DFT results

G0W0@r²SCAN predicts that Ti5CuGa3 (P63/mcm) has an inelastic lifetime τ of 2 eV electrons in the G0W0 approximation of 3.6 fs, a single-shot GW inelastic MFP of excited electrons at 2 eV of 0.4 nm, a single-shot GW inelastic MFP of excited electrons at 5 eV of 0.3 nm, a G0W0 hole lifetime at 2 eV of 3.1 fs and a hole λ_inel (2 eV, G₀W₀) of 0.7 nm.